Computed values

When TlBiCl6 (R-3m) is calculated with DFT-HSE06, the volumetric mass density is 3.721 g/cm^3, the average nearest-neighbor distance is 2.660 angstrom, the lattice constant a is 7.069 angstrom, the c-axis lattice parameter is 19.37 angstrom and the mean bond length between the Tl site and its 12 nearest neighbours is 3.960 angstrom.

We ran DFT-r2SCAN on Ga2Al2AsSb3 (C2) and found that its isotropic aggregate VP is 4.724 km s⁻¹, its vt (polycrystal) is 2.741 km s⁻¹ and its Debye temperature from elastic constants is 300.0 K.

When Pb2CdH6 (I4/mmm) is calculated with DFT-r2SCAN, the enthalpy of formation is 0.42 eV atom⁻¹.

When Zn2GeO4 (I-42d) is calculated with DFT-PBEsol, the lattice constant a is 7.126 angstrom, the c-axis lattice parameter is 6.628 angstrom, the volumetric mass density is 5.277 g/cm^3 and the average nearest-neighbor distance is 1.822 angstrom. In the lab, Zn2GeO4 (R-3) shows a density of 4.823 g/cm³.

We ran PET-OMat-S (machine-learned potential) on arsenopyrite-type IrN2 ([010] axis strained uniaxially by -1%) and found that its E_strain is 2.568 meV atom⁻¹ and its uniaxial tensile stress (negative in compression) is -8.722 GPa.

When n-butane (C4H10) (pressure: 4 GPa) is calculated with r2SCAN+D3(BJ) (remark: doubtful), the average electron effective mass is 1.88 m₀.

We ran MACE-MPA-0 (machine-learned potential) on CaIn5O8 (F-43m) and found that its G_Hill is 38.29 GPa, its VRH Young's modulus is 103.0 GPa, its elastic stiffness c11 is 148.2 GPa, its elastic stiffness c12 is 92.96 GPa, its elastic stiffness c44 is 47.67 GPa and its VRH Poisson's ratio is 0.346.

When Ta2TiSiC4 (P3m1) (biaxially strained by +1% in the (10-10) plane) is calculated with DFT-r2SCAN, the mean atomic volume is 13.0 Å³ per atom.

When HfTiCo2B6 (C2/m) (pressure: 10 GPa) is calculated with HISS, the DOS near EF (about ±0.4 eV) is 0.118 states/eV per atom.

When CoCuAuNi2 (P4mm) (biaxially strained by -1.6% in the (001) plane) is calculated with DFT (LDA), the calculated energy gap is 0.00 eV.

We ran MS-B86bl on Ta2Co2Al (P4/mbm) (biaxially strained by +3% in the (001) plane) and found that its calculated energy gap is 0.00 eV.

When HfZrNi2Au2Al2 (P3m1) is calculated with DFT (LDA), the DOS near EF (about ±0.2 eV) is 0.474 states/eV per atom.

When SnSi6C3Ge4 (Cm) ([100] axis strained uniaxially by -1.5%) is calculated with DFT-PBEsol, the lattice constant a is 10.79 angstrom, the lattice constant b is 3.189 angstrom, the c-axis lattice parameter is 13.17 angstrom, the volumetric mass density is 4.520 g/cm^3, the average nearest-neighbor distance is 2.128 angstrom and the shortest Ge–X distance (X in the first shell) is 2.299 angstrom.

We ran DFT-PBEsol on MnAsSiO (Pmma) (remark: not the ground state; doubtful) and found that its enthalpy of formation is -0.52 eV atom⁻¹.

We ran evGW0@PBEsol on Rb2CdGeTe4 (I-42m) (constrained to the Cs2CdGeTe4 lattice) and found that its calculated minimum direct energy gap is 2.352 eV.

When Mn2NiGaN (P4/mmm) is calculated with DFT-PBEsol (remark: without LO-TO splitting), the maximum zone-center phonon frequency (no LO-TO splitting) is 673 cm⁻¹.

When TlYbS2 (P63/mmc) is calculated with DFT-r2SCAN, the elastic stiffness c13 is 30.83 GPa, the elastic stiffness c33 is 97.24 GPa, the elastic stiffness c44 is 24.71 GPa, the VRH Poisson's ratio is 0.268, the isotropic aggregate VP is 3.535 km s⁻¹ and the vt (polycrystal) is 1.991 km s⁻¹.

We ran PET-OMat-S (machine-learned potential) on RuSn8 (P-62m) and found that its elastic stiffness c44 is 16.10 GPa and its VRH Poisson's ratio is 0.428.

We ran DFT-r2SCAN on CaMn2NbO6 (P1) (remark: doubtful) and found that its average electron effective mass is 3.79 m₀.

We ran OFR2 on Te2SbAsCl2 (Cm) and found that its directionally averaged hole effective mass (harmonic mean) is 0.697 m₀.

We ran DFT-r2SCAN on ordered CdSe0.125Te0.875 (Pmm2) (constrained to the Hg8SeTe7 lattice) and found that its average nearest-neighbor distance is 2.803 angstrom and its mean bond length between the Cd site and its 4 nearest neighbours is 2.827 angstrom.

When HgZn3S2Te2 (R3m) is calculated with DFT-PBEsol, the mean atomic volume is 24.8 Å³ per atom.

When Mg4ZnSeTe4 (R3m) is calculated with DFT-HSE06, the calculated minimum direct energy gap is 2.446 eV.

We ran DFT-r2SCAN on wolframite-type MnMoO4 (P2/c) and found that its lattice constant a is 4.757 angstrom, its lattice constant b is 5.731 angstrom, its c-axis lattice parameter is 4.955 angstrom, its volumetric mass density is 5.283 g/cm^3, its average nearest-neighbor distance is 1.874 angstrom and its β angle of the conventional unit cell is 90.58 °. In the lab, MnMoO4 (monoclinic, C2/m) shows a density of 4.05 g/cm³ (298 K).